Calculated properties

hexagonal PbZnTe2 (space group #187) by rev-vdW-DF2 -> formation energy -0.16 eV atom⁻¹
hexagonal Ga2SbI (space group #187) by LDA (remark: doubtful: it includes the strain energy of another functional's geometry) -> formation energy -0.06 eV atom⁻¹
WNbS2Te2, free-standing 2D crystal by PBEsol -> formation energy -0.57 eV atom⁻¹
Na2NiAs2 (space group Cmcm) by LDA -> formation energy -0.37 eV atom⁻¹
TaMoS3Se (space group P3m1) by LDA -> formation energy -1.03 eV atom⁻¹
orthorhombic Hg3PSb (space group #25) by PET-MAD-S 1.6 (machine-learned potential) -> formation energy 0.33 eV atom⁻¹
monoclinic Hf2ZrTiN4 (space group #10) by PET-OMat-S (machine-learned potential) -> formation energy -1.79 eV atom⁻¹
monoclinic Sr2ZrSnO6 (space group #12) by MACE-MPA-0 (machine-learned potential) -> formation energy -2.91 eV atom⁻¹
cubic WS2 (space group #227) by SevenNet-0 (machine-learned potential) -> formation energy -0.66 eV atom⁻¹; vs lab value: WS2 (P63/mmc): formation enthalpy = -259.41 kJ/mol, or -0.89619 eV/atom (298 K)
zinc-blende AlN by PET-OMat-S (machine-learned potential) -> formation energy -1.45 eV atom⁻¹; vs lab value: AlN (hexagonal, P63mc): formation enthalpy = -318 kJ/mol, or -1.65 eV/atom (298.15 K)
trigonal SbBP2 (space group #156) by LDA (remark: doubtful: it includes the strain energy of another functional's geometry) -> formation energy 0.27 eV atom⁻¹
trigonal Cd2SSe (space group #156) by PET-MAD-S 1.6 (machine-learned potential) -> formation energy -0.79 eV atom⁻¹
TiCoCu2 (space group Pmmm) by PBE -> formation energy -0.02 eV atom⁻¹
rhombohedral Al2SeS (space group #160) by PBE+D3(BJ) -> formation energy -0.78 eV atom⁻¹
tetragonal PbTi2SnS6 (space group #123) by r2SCAN (remark: doubtful: it includes the strain energy of another functional's geometry) -> formation energy -0.84 eV atom⁻¹
rhombohedral Rh3Cu3Ni2 (space group #166) by SevenNet-l3i5 (machine-learned potential) -> formation energy 0.10 eV atom⁻¹
monoclinic Pb3Zr2SnO9 (space group #6) by PBEsol (remark: doubtful: it relaxed to a cell whose proportions differ from the given one's by over 8%) -> formation energy -2.22 eV atom⁻¹
tetragonal In5AlP6 (space group #115) by PBEsol -> formation energy -0.26 eV atom⁻¹
Ba2TiSnO6 (space group Fm-3m) by r2SCAN -> formation energy -2.94 eV atom⁻¹
monoclinic HfZrS4 (space group #11) by PET-OMat-S (machine-learned potential) -> formation energy -1.52 eV atom⁻¹
hexagonal Ti2Co2GeSi (space group #174) by PET-OMat-S (machine-learned potential) -> formation energy -0.69 eV atom⁻¹
ScGe2SbTe5 (space group P3m1) by LDA -> formation energy -0.41 eV atom⁻¹
tetragonal Hf4WN5 (space group #139) by PBE -> formation energy -1.37 eV atom⁻¹
hexagonal In2NP (space group #187) by r2SCAN+D3(BJ) -> formation energy 0.62 eV atom⁻¹
rhombohedral Sc2InAl2N5 (space group #166), R-3m order with 25% unlike pairs by PET-OMat-S (machine-learned potential) -> formation energy -1.14 eV atom⁻¹
InAl2P2As (space group P3m1) by PW91 -> formation energy -0.47 eV atom⁻¹
monoclinic TeMoO6 (space group #11) by PBE (remark: doubtful: it includes the strain energy of another functional's geometry) -> formation energy -0.94 eV atom⁻¹
KTlCl2 (space group P-3m1) by RPBE -> formation energy -1.51 eV atom⁻¹
orthorhombic Ni3Zn3GaBi (space group #38) by PET-OMat-S (machine-learned potential) -> formation energy 0.03 eV atom⁻¹
cubic K2SbNbO6 (space group #225) by PW91 (remark: doubtful: it includes the strain energy of another functional's geometry) -> formation energy -2.03 eV atom⁻¹
O-form P2O5 by PBEsol -> formation energy -2.04 eV atom⁻¹; vs lab value: formation enthalpy = -3096 kJ/mol for P4O10 (orthorhombic, 298 K)
Ge2ZrSiO6 (space group P4/mmm) by PBE (remark: doubtful: it includes the strain energy of another functional's geometry) -> formation energy -1.97 eV atom⁻¹